- low-density amorphous structure of InGaZnO4 at 5.24 grams per cubic centimetre, Ga atom (with a share of the trapped electrons; neighbours O at 1.84, 2.00 and 2.08 Å; nearest metal Zn at 2.75 Å; 1.44 Å from the defect) at an O vacancy (charge 0; the missing O was bonded to 1 Ga and 2 Zn; nearest metals Ga at 1.4 Å, Zn at 1.6 Å, Zn at 2.4 Å, Zn at 3.2 Å and In at 3.5 Å): HSE06 ΔSCF on r2SCAN geometries (remark: not checked against measurements; a learned potential made the glass) Ga 2p core-level binding energy shift relative to the Ga average in the defect-free film -0.26 eV